Computed values

r2SCAN+rVV10 with HSE06 band edges run on In3AlSb4 (P-43m, #215), silicon substitutional on aluminum (Si_Al) finished: transition level above valence band (+1/0) = 0.83 eV, transition level below conduction band (+1/0) = 0.00 eV